{"formula": "hydroxylated (-111) surface of monoclinic ZrO2, with 4.5 bridging OH groups per nm²", "case": "reaction HfCp2Cl2 → Hf(C5H5)2Cl* + Cl* (HfCp2Cl2 = dichlorobis(cyclopentadienyl)hafnium), 1.33 nm² cell", "xc": "r²SCAN+rVV10", "remark": "this method missed its lab check on barriers; includes a rearrangement of the surface", "activation barrier (from the adsorbed state) [eV]": 0.10}
{"formula": "H/Si0.5Ge0.5(100)-(2×1) at a coverage of one H on each dimer atom", "case": "etch step (*Ge)2(*GeH)SiH + HF(g) → (*Ge)(*GeH)SiHF + *GeH (HF breaking the Si-Ge back bond), at the Si that starts bonded to H at 1.49, Ge at 2.38, Ge at 2.39 and Ge at 2.45 Å, whose 2.39 Å bond breaks, 1.22 nm² cell", "xc": "RPBE//r²SCAN+rVV10", "remark": "r2SCAN+rVV10 missed its lab check on barriers; one random arrangement of the alloy", "activation barrier (from the adsorbed state) [eV]": 1.57, "transition-state energy (relative to the separated reactants) [eV]": 1.60, "reverse barrier [eV]": 1.71, "overall barrier (largest rise from any state to a later one) [eV]": 1.60}
{"formula": "bare W(110)", "case": "reaction SiMe3Cl → C3H8ClSi* + H* (by C-H scission; SiMe3Cl = chlorotrimethylsilane), 1.13 nm² cell", "xc": "optB88-vdW//r²SCAN+rVV10", "remark": "r2SCAN+rVV10 missed its lab check on barriers", "activation barrier (from the adsorbed state) [eV]": 0.68, "transition-state energy (relative to the separated reactants) [eV]": -0.05}
{"formula": "amorphous SiO2 with a surface OH concentration of 4.1 × 10¹⁴ cm⁻²", "case": "etch step (*O)SiF3 + HF(g) + H2O(g) → *OH + H2O(g) + SiF4(g) (HF breaking the last Si-O back bond, with H2O as the proton's relay; once the site has reacted with 2 HF), at a site where one Si atom starts bonded to F at 1.56, F at 1.57, F at 1.57, O at 1.60 Å, 1.45 nm² cell", "xc": "ωB97M-V//r²SCAN+rVV10 with a CCSD(T) cluster correction", "remark": "r2SCAN+rVV10 missed its lab check on barriers; a higher saddle may lie on the way; a lower path may exist; one patch of a glass that a learned potential made; one site of one small amorphous model; the saddle covers only a later part of the step; the saddle covers only part of the step; the surface is metastable, as it has a lower form", "activation barrier (from the adsorbed state) [eV]": 0.89, "transition-state energy (relative to the separated reactants) [eV]": -0.17, "reverse barrier (from the adsorbed products) [eV]": 0.60, "overall barrier (largest rise from any state to a later one, desorption included) [eV]": 0.89}
{"formula": "Si(100) 2×1 with both atoms of every dimer bearing one H", "case": "etch step H2O2(g) → H2O (near the surface, with no covalent bond to it) + O (on the site's own Si and its neighbour Si), with the surface's Si-Si (the named bond) parted (the first reaction of H2O2 near the Si-Si dimer bond of (*Si)2(*SiH)Si(OH)), 1.18 nm² cell", "xc": "rev-vdW-DF2//r²SCAN+rVV10", "remark": "r2SCAN+rVV10 missed its lab check on barriers; another bond may react more easily", "activation barrier (from the adsorbed state) [eV]": 0.50, "transition-state energy (relative to the separated reactants) [eV]": 0.13, "reverse barrier [eV]": 5.56}
{"formula": "clean iridium (111) surface", "case": "reaction SiH2Cl* → SiH2* + Cl* (further dissociation; following SiH2Cl2 → SiH2Cl* + Cl*; the grafted Si is bonded to two Ir of the surface), 1.02 nm² cell", "xc": "r²SCAN+rVV10", "remark": "not checked against measurements; a ligand had already left the adsorbed group, unlike in the equation; the starting fragment isn't quite the equation's", "activation barrier [eV]": 0.19, "reverse barrier [eV]": 0.18}
{"formula": "amorphous SiO2 (OH/Si = 1/6, modeled as Si36O75H6)", "case": "reaction Si-OH + HF → Si-F + H2O of one molecule with one Si-OH bond, at one 1.62 Å bond picked for a low transition state, with the attacked Si bonded to 4 O, and the leaving O to 1 H and 1 Si at an angle of 122° to the bond", "xc": "r²SCAN on r²SCAN+rVV10 geometries", "remark": "barely checked against measurements; the glass is a bond-switching model; probably about 0.2 eV too low, to judge by coupled cluster on molecules; the highest of 2 saddles", "activation barrier (from the molecule's lowest state beside the bond) [eV]": 0.92}
{"formula": "β-Si3N4(0001) surface with 6.0 NH2 and 6.0 NH groups per nm²", "case": "etch step (*N)2(*NH)Si(NH2) + HF(g) → (*N)(*NH)SiF(NH2) + *NH (HF breaking the Si-N back bond (to *N), with a neighbouring group of the surface as the proton's relay), 1.50 nm² cell", "xc": "ωB97M-V//r²SCAN+rVV10 with a CCSD(T) cluster correction", "remark": "r2SCAN+rVV10 missed its lab check on barriers", "activation barrier (from the adsorbed state) [eV]": 2.05, "transition-state energy (relative to the separated reactants) [eV]": 1.47}
{"formula": "clean (2×1)-reconstructed Ge0.875Sn0.125(001) under −1.9% epitaxial strain, matched to Ge", "case": "reaction GeH4(g) → GeH3* + H* (dissociative adsorption) at the two atoms of one dimer (bare Ge and bare Ge), 2.56 nm² cell", "xc": "RPBE//r²SCAN+rVV10", "remark": "r2SCAN+rVV10 missed its lab check on barriers; one random arrangement of the alloy", "activation barrier (from the adsorbed state) [eV]": 0.63, "transition-state energy (relative to the separated reactants) [eV]": 0.78, "reverse barrier [eV]": 1.70, "overall barrier (largest rise from any state to a later one) [eV]": 0.78}
{"formula": "clean (0001) facet of α-Al2O3", "case": "etch step CH3Cl(g) → CH3 (on 1 O) + Cl (on 1 Al) (CH3Cl breaking its C-Cl bond), 1.37 nm² cell", "xc": "ωB97M-V//r²SCAN+rVV10", "remark": "not checked against measurements", "activation barrier (from the adsorbed state) [eV]": 1.32, "transition-state energy (relative to the separated reactants) [eV]": 0.39, "reverse barrier [eV]": 2.25}
{"formula": "Cu2O(100) with 5.6 bridging OH per nm² (a model of copper's native oxide)", "case": "reaction O-H* + CoCp(CO)2 → O-Co(CO)2* + CpH (CoCp(CO)2 = dicarbonyl(cyclopentadienyl)cobalt), 1.43 nm² cell", "xc": "rev-vdW-DF2//r²SCAN+rVV10", "remark": "r2SCAN+rVV10 missed its lab check on barriers; its electronic state is in doubt", "activation barrier (from the adsorbed state) [eV]": 1.58, "transition-state energy (relative to the separated reactants) [eV]": 0.92}
{"formula": "hydrogenated a-SiC containing 42 atom % H (Si40C44H60 supercell)", "case": "reaction Si-H + NH3 → Si-NH2 + H2 of one molecule with one Si-H bond, at the bond with the lowest transition state found", "xc": "r²SCAN on r²SCAN+rVV10 geometries", "remark": "barely checked against measurements; the glass is a bond-switching model; probably about 0.2 eV too low, to judge by coupled cluster on molecules", "activation barrier (from the molecule's lowest state beside the bond) [eV]": 1.42}
{"formula": "a-HfO2 with an OH site density of 6.7 sites/nm²", "case": "reaction C3H9Si* + H2O → C3H10OSi + H* at a full inhibitor layer of hexamethyldisilazane (bound by SiMe3(NHSiMe3) + H* → SiC3H9* + SiC3H11N; 2.5 per nm²), 1.19 nm² cell", "xc": "HSE06-D3(BJ)//r²SCAN+rVV10", "remark": "r2SCAN+rVV10 missed its lab check on layers' densities and losses; one patch of a glass that a learned potential made", "activation barrier (from the adsorbed state) [eV]": 2.09, "transition-state energy (relative to the separated reactants) [eV]": 1.21, "reaction energy (from the separated reactants to the adsorbed products) [eV]": -0.29, "reaction energy (from the separated reactants to the separated products) [eV]": 0.58, "desorption energy of the gaseous product [eV]": 0.87}
{"formula": "H-covered Si(001)-2×1, strained by +1.5% in its plane", "case": "reaction Sn (second layer) + Si (top layer) → Sn (top layer) + Si (second layer) (direct exchange between the top two layers; the two bonded atoms swap places directly, with no adatom or vacancy to help), 2.44 nm² cell", "xc": "rev-vdW-DF2//r²SCAN+rVV10", "remark": "not checked against measurements", "activation barrier [eV]": 2.50, "reverse barrier [eV]": 2.42}
{"formula": "pristine TiN(100)", "case": "reaction Ru(C6H6)(chd) → Ru(chd)* + C6H6* (Ru(C6H6)(chd) = (benzene)(1,3-cyclohexadiene)ruthenium) at a full inhibitor layer of acetic acid (bound by AcOH → C2H3O2* + ½ H2; 5.6 per nm²), less one molecule per cell,, 1.78 nm² cell", "xc": "rev-vdW-DF2//r²SCAN+rVV10", "remark": "not checked against measurements; from a constrained structure, not a true saddle; its electronic state is in doubt", "activation barrier (from the adsorbed state) [eV]": 0.84}
{"formula": "bare Cu(111)", "case": "reaction Hthd → C11H19O2* + H* (by C-H scission; Hthd = 2,2,6,6-tetramethyl-3,5-heptanedione (enol)), 1.48 nm² cell", "xc": "optB88-vdW//r²SCAN+rVV10", "remark": "r2SCAN+rVV10 missed its lab check on barriers", "activation barrier (from the adsorbed state) [eV]": 1.56, "transition-state energy (relative to the separated reactants) [eV]": 0.63}